encounter complex for gas-phase formation of Al(N(CH3)2)F2 and SiH3F from AlF3 and SiH3N(CH3)2 by ligand exchange, multiplicity = 1 by ωB97M-V//ωB97X-D3(BJ) (remark: not checked against measurements) -> ΔH(298 K) relative to separated reactants -166.0 kJ mol⁻¹
product complex of the vapor-phase ligand redistribution NbBr5 + AlH(CH3)2 → NbHBr4 + Al(CH3)2Br, multiplicity = 1 by r²SCAN-D4//ωB97X-D3(BJ) (remark: not checked against measurements) -> ΔH(298 K) relative to separated reactants -127.1 kJ mol⁻¹
the reactant complex of the gas-phase reaction Si(CH3)3(OCH3) + SiH3OH → Si(CH3)3(OSiH3) + CH3OH, singlet; second reactant: a molecular model of a lone silanol, in its smallest model; surface modeled: silica by PBE0-D3(BJ)//ωB97X-D3(BJ) (remark: not checked against measurements) -> ΔH(298 K) relative to separated reactants -31.6 kJ mol⁻¹
MoOCl4···Si(OH)(OSiH3)3 reactant complex on the gas-phase pathway to MoO(OH)Cl3 + SiCl(OSiH3)3, singlet; second reactant: a molecular model of a lone silanol; surface modeled: silica by ωB97M-V//ωB97X-D3(BJ) (remark: not checked against measurements) -> ΔH(298 K) relative to separated reactants -71.1 kJ mol⁻¹
encounter complex in the gas-phase protolytic reaction of ZnCl2 with CH3OH yielding Zn(CH3O)Cl and HCl, multiplicity = 1 by PBE0-D3(BJ)//ωB97X-D3(BJ) (remark: not checked against measurements) -> ΔH(298 K) relative to separated reactants -69.7 kJ mol⁻¹
product complex of the vapor-phase ligand redistribution MoBr4 + AlH3 → MoHBr3 + AlH2Br, multiplicity = 3 by PW6B95-D3(BJ)//ωB97X-D3(BJ) (remark: not checked against measurements) -> ΔH(298 K) relative to separated reactants -152.7 kJ mol⁻¹
product complex of the vapor-phase ligand redistribution HfF4 + SiH2Cl2 → HfClF3 + SiH2ClF, multiplicity = 1 by r²SCAN-D4//ωB97X-D3(BJ) (remark: not checked against measurements) -> ΔH(298 K) relative to separated reactants -57.7 kJ mol⁻¹
product complex of the vapor-phase ligand redistribution RuF5 + AlH3 → RuHF4 + AlH2F, quartet state by ωB97M-V//ωB97X-D3(BJ) (ωB97X-V for some structures) (remark: not checked against measurements; a structure keeps a stray imaginary mode) -> ΔH(298 K) relative to separated reactants -456.8 kJ mol⁻¹
the reactant complex of the gas-phase ligand exchange TaBr5 + AlI3 → TaBr4I + AlBrI2, singlet by PW6B95-D3(BJ)//ωB97X-D3(BJ) (remark: not checked against measurements) -> ΔH(298 K) relative to separated reactants -55.5 kJ mol⁻¹
reactant complex of the gas-phase oxygen transfer PtCl2(CO) + N2O → PtOCl2(CO) + N2, multiplicity = 1 by PBE0-D3(BJ)//ωB97X-D3(BJ) (remark: not checked against measurements; strong spin-orbit coupling is left out) -> ΔH(298 K) relative to separated reactants -56.1 kJ mol⁻¹
intermediate complex in the ligand exchange AlF3 + AlH(CH3)2 → AlHF2 + Al(CH3)2F in the gas phase, spin singlet, original and newly formed bonds coexisting by PBE0-D3(BJ)//ωB97X-D3(BJ) (remark: not checked against measurements) -> ΔH(298 K) relative to separated reactants -177.4 kJ mol⁻¹
NbF5···CH3 pre-reaction complex for gas-phase abstraction leading to NbF4 + CH3F, doublet state by ωB97M-V//ωB97X-D3(BJ) (remark: not checked against measurements) -> ΔH(298 K) relative to separated reactants -21.2 kJ mol⁻¹